Computed values

crystal  system  method  shortest bond from adsorbate Mo to surface Mo [Å]  maximum Mo-C bond length within the adsorbate [Å]  largest C-C bond length inside the adsorbate [Å]
Mo(PhMe) adsorbed on Mo(110) precovered with 9.1 O per nm²  1.75 nm² cell  rev-vdW-DF2  2.71  2.39  1.50